At the HSE06 ΔSCF level, a Si atom (bonded to 3 N at 1.73 to 1.77 Å and 1 Si at 2.64 Å; 1.3 Å from the defect's centre; 3.3 Å into the amorphous Si3N4 from the interface at the N face (000-1) of Al0.25Ga0.75N) at an N vacancy (charge -1; 4.0 Å into the amorphous Si3N4 from the interface at the N face (000-1) of Al0.25Ga0.75N) in a stack of Si3N4/Al0.25Ga0.75N (polar faces) (remark: atoms' shifts narrowly missed their lab check; one small model of the interface; a bond of the stack has broken; the frozen core made Si's shifts 12% too large in test molecules) shows a Si 2p core-level shift (CLS) referenced to the same atom in the defect-free cell of -0.61 eV. At the r²SCAN ΔSCF on HSE06 geometries level, a Si atom (bonded to 4 O at 1.59 to 1.67 Å; 4.8 Å from the defect's centre; 1.3 Å into the amorphous SiO2 from the interface) at interstitial H (charge +1; 2.3 Å into the amorphous SiO2 from the interface) in a stack of non-crystalline Al2O3 layer over a non-crystalline SiO2 underlayer (remark: atoms' shifts narrowly missed their lab check; one small model of the interface; includes a wider rearrangement of the stack; the frozen core made Si's shifts 12% too large in test molecules) shows a Si 2p core-level shift (CLS) referenced to the same atom in the defect-free cell of 0.33 eV. According to r²SCAN ΔSCF on HSE06 geometries, a Si atom (bonded to 4 C at 1.85 to 1.93 Å; 1.8 Å from the defect's centre; 1.4 Å into the 4H-SiC from the interface at the C face (000-1) of 4H-SiC) at a C dangling bond (backed by three Si) (charge 0; spin moment 1 μB; 1.0 Å into the 4H-SiC from the interface at the C face (000-1) of 4H-SiC) in a stack of nitrided SiO2 on the polar faces of 4H-SiC (remark: atoms' shifts narrowly missed their lab check; one small model of the interface; the mean of any spin-split line; the frozen core made Si's shifts 12% too large in test molecules) has a Si 2p core-level shift relative to the mean binding energy inside defect-free 4H-SiC of 0.19 eV. According to HSE06 ΔSCF, a Si atom (bonded to 1 H at 1.70 Å and 4 Si at 2.33 to 2.53 Å; bonded to the added H; 7.9 Å into the Si from the interface) at interstitial H (charge -1; 8.5 Å into the Si from the interface) in a stack of SiO2 on (111) silicon (remark: atoms' shifts narrowly missed their lab check; one small model of the interface; the frozen core made Si's shifts 12% too large in test molecules) has a Si 2p core-level shift (CLS) referenced to the same atom in the defect-free cell of -0.51 eV. According to HSE06 ΔSCF, a Si atom (bonded to 4 O at 1.61 to 1.67 Å; 2.6 Å from the defect's centre; 0.2 Å into the amorphous HfO2 from the interface) at interstitial H (charge +1; 0.9 Å into the amorphous SiO2 from the interface) in a stack of non-crystalline HfO2 layer over a non-crystalline SiO2 underlayer (remark: atoms' shifts narrowly missed their lab check; one small model of the interface; the frozen core made Si's shifts 12% too large in test molecules; includes this model's interface dipole) has a Si 2p chemical shift from the average binding energy in the bulk-like region of the amorphous SiO2 in the absence of the defect of 0.14 eV. At the r²SCAN ΔSCF level, F on O's site next to Si on Y's site in cubic Y2O3 (Ia-3) (charge -2, on the Y site with 6 O at 2.25 to 2.33 Å, atom: Si with 2 O at 1.77 to 1.79 Å, part of the defect) (remark: such values missed their lab check; the frozen core may make Si's shifts 10 to 20% too large) shows a Si 2p XPS chemical shift vs. Si on the Y site (q = +1) of -4.00 eV, an initial-state Si 2p binding-energy shift with respect to the Si_Y defect with charge +1 of -2.88 eV and a final-state relaxation contribution to the Si 2p BE shift (reference: Si on the Y sublattice at charge +1) of -1.12 eV. According to PBEsol ΔSCF on r²SCAN geometries, P on C's site next to Si on C's site in 4H-SiC (P63mc) (4H polytype, charge +1, on the C site with 4 Si at 1.88 to 1.90 Å and the C site with 4 Si at 1.89 Å, atom: Si with 4 Si at 2.14 to 2.15 Å, part of the defect) (remark: such values missed their lab check; the frozen core may make Si's shifts 10 to 20% too large) has a Si 2p core-level binding energy shift relative to the average over Si sites in the perfect crystal of -2.36 eV. According to HSE06 ΔSCF, a Si atom (bonded to 2 O at 1.64 to 1.66 Å, 1 Si at 2.31 Å and 1 Ge at 2.33 Å; bonded to the added O; 0.7 Å into the Si0.75Ge0.25 from the Si0.75Ge0.25/SiO2 interface at the channel's upper face) at a Si dangling bond (backed by one Ge, one O and one Si) with added OH (charge 0; 0.2 Å into the amorphous SiO2 from the Si0.75Ge0.25/SiO2 interface at the channel's upper face) in a stack of HfO2/SiO2 on Si0.75Ge0.25(001) strained to Si (remark: atoms' shifts narrowly missed their lab check; one small model of the interface; the alloy is an ordered stand-in; the frozen core made Si's shifts 12% too large in test molecules) has a Si 2p core-level shift (CLS) referenced to the same atom in the defect-free cell of 0.50 eV. At the HSE06 ΔSCF level, a Si atom (bonded to 1 H at 1.58 Å and 3 Si at 2.37 to 2.39 Å; bonded to the added H; 2.3 Å into the Si from the interface) at interstitial H (charge +1; 1.3 Å into the Si from the interface) in a stack of Si4O5N2 on (001) silicon (remark: atoms' shifts narrowly missed their lab check; one small model of the interface; the frozen core made Si's shifts 12% too large in test molecules) shows a Si 2p core-level shift relative to the mean binding energy inside defect-free Si of 1.21 eV. At the PBEsol ΔSCF on HSE06 geometries level, a Si atom (bonded to 4 O at 1.58 to 1.70 Å; 4.7 Å from the defect's centre; 1.0 Å into the amorphous SiO2 from the interface) at an O vacancy with added 2 H (charge +4; 0.4 Å into the amorphous SiO2 from the interface) in a stack of orthorhombic Hf0.5Zr0.5O2(100) on amorphous SiO2 (remark: atoms' shifts narrowly missed their lab check; one small model of the interface; the alloy is an ordered stand-in; the passivant doesn't stay bonded at the defect; the frozen core made Si's shifts 12% too large in test molecules) shows a Si 2p core-level shift (CLS) referenced to the same atom in the defect-free cell of 1.01 eV, an initial-state contribution to the Si 2p core-level shift relative to the same atom without the defect of 0.94 eV and a ΔEB^final(Si 2p), screening term only, vs. the same atom without the defect of 0.07 eV.